{"compound": "InTlBi2", "space_group": "P3m1", "method": "SevenNet-l3i5 (machine-learned potential)", "formation energy [eV per atom]": 0.1}
{"compound": "Si4GeC3", "space_group": "P-43m, no. 215", "system": "uniaxial strain ε = -2% along [111]", "method": "PW91", "calculated band gap [eV]": 0.0}
{"compound": "Cd3Zn3S5Se", "space_group": "Cm, no. 8", "method": "PET-OMAD-S (machine-learned potential)", "lowest optical phonon at the zone centre (negative if imaginary) [cm⁻¹]": 40.03}
{"compound": "InGa3S4", "space_group": "P3m1", "system": "-3% uniaxial strain along [1-100]", "method": "GLLB-SC", "calculated smallest direct gap [eV]": 2.468}
{"compound": "TaNbW2Se8", "space_group": "Pmm2, no. 25", "system": "-3.6% (010) biaxial strain, out-of-plane dimension fixed", "method": "SCAN", "density of states within about 0.4 eV of the Fermi level [states/eV per atom]": 0.367}
{"compound": "SiGe", "space_group": "Ama2", "system": "+3% shear strain between [001] and [010]", "method": "DFT (LDA)", "energy relative to the unstrained cell [meV/atom]": 4.295, "shear stress [GPa]": 2.223}
{"compound": "Nb4VC2N3", "space_group": "P-6m2, no. 187", "method": "MACE-MPA-0 (machine-learned potential)", "elastic constant C44 [GPa]": 102.5, "Poisson's ratio (Hill average)": 0.327, "longitudinal speed of sound in a polycrystal [km/s]": 8.505, "transverse speed of sound in a polycrystal [km/s]": 4.316, "elastic Debye temperature [K]": 651.1}
{"compound": "Co3Pt2Ni3", "space_group": "P4mm", "method": "rSCAN", "remark": "doubtful: it includes the strain energy of another functional's geometry", "formation energy [eV per atom]": -0.1}